Simulation summary

Q: What does HSE06 hybrid DFT give for diffusion of interstitial N in zincblende BAs (q=-1) (remark: this method missed its lab check)?
A: The 3D migration barrier is 1.59 eV.

Q: What does HSE06 hybrid DFT give for P migration by the interstitial mechanism in Ga2O3 [C2/m] (β-phase, charge +3)?
A: The migration barrier along [0 1 0] is 2.11 eV.

Q: What does r2SCAN meta-GGA give for diffusion of interstitial N in ordered ferroelectric Hf<sub>0.5</sub>Zr<sub>0.5</sub>O<sub>2</sub> (q=-3)?
A: The migration barrier along [1 0 0] is 1.26 eV, the diffusion barrier in the (0 1 0) plane (upper limit) is 1.32 eV and the migration barrier ΔE<sub>m</sub> in all three dimensions (upper limit) is 2.05 eV.

Q: What does r2SCAN meta-GGA give for diffusion of interstitial vanadium in hexagonal La<sub>2</sub>O<sub>3</sub> (q=+5) (remark: The lowest form's or the saddle's largest moves, in the smaller cell and then in HSE06, add up to over 0.8 Å, so HSE06's value is less sure)?
A: The migration barrier within the (0 0 1) plane is 1.29 eV and the migration barrier ΔE<sub>m</sub> in all three dimensions (upper limit) is 2.72 eV.

Task: estimate the HSE06 hybrid DFT result for diffusion of interstitial C in rutile GeO<sub>2</sub> (q=+2).
Answer: 3D migration barrier 3.30 eV

Q: What does RPA+ on r²SCAN's orbitals give for diffusion of interstitial Ca in β-Si<sub>3</sub>N<sub>4</sub> (q=+2) (remark: this method missed its lab check)?
A: The migration barrier along [0 0 1] is 0.15 eV.

Q: What does HSE06 hybrid DFT give for Zn migration by the interstitial mechanism in Si2N2O [Cmc21] (orthorhombic, charge +2)?
A: The migration barrier along [0 0 1] is 0.60 eV.

Task: estimate the RPA+ on HSE06's orbitals result for Hf migration by the interstitial mechanism in BN (zinc-blende, charge +2) (remark: this method missed its lab check).
Answer: 3D migration barrier 3.83 eV

Task: estimate the r2SCAN meta-GGA result for Sr migration by the vacancy mechanism in HfO2 [Pca21] (polar orthorhombic, on Hf's site, paired with a vacancy of Hf, charge -6).
Answer: migration barrier along [0 0 1] 2.81 eV, maximum E<sub>saddle</sub> among steps that move the dopant 2.81 eV, diffusion barrier in the (0 1 0) plane (upper limit) 3.23 eV and migration barrier ΔE<sub>m</sub> in all three dimensions (upper limit) 4.26 eV

Task: estimate the r2SCAN meta-GGA result for diffusion of O-site Cl via O vacancies in θ-Al<sub>2</sub>O<sub>3</sub> (q=+3).
Answer: migration barrier along [0 1 0] 2.41 eV, maximum E<sub>saddle</sub> among steps that move the dopant 1.83 eV, diffusion barrier in the (1 0 0) plane (upper limit) 2.91 eV and migration barrier ΔE<sub>m</sub> in all three dimensions (upper limit) 4.02 eV

Q: What does HSE06 hybrid DFT give for Br migration by the interstitial mechanism in WSe2 [P63/mmc] (bulk 2H, charge -1) (remark: r2SCAN's barrier changed by -0.36 eV from the smaller supercell to the larger, so it may not be converged in the cell's size)?
A: The migration barrier within the (0 0 1) plane is 1.67 eV.

Task: estimate the HSE06 hybrid DFT result for In migration by the interstitial mechanism in SnO [P4/nmm] (tetragonal, charge +1).
Answer: migration barrier within the (0 0 1) plane 0.57 eV